{"compound": "Ni substituting for Si at the (131) twin boundary in C54 TiSi2", "system": "coverage of 1.37 solute atoms per nm², with c the longest axis and a the shortest", "method": "RPBE", "remark": "not checked against measurements", "segregation energy from the same sort of site in bulk TiSi2 (negative if bound) at the most stable site [eV]": -1.08}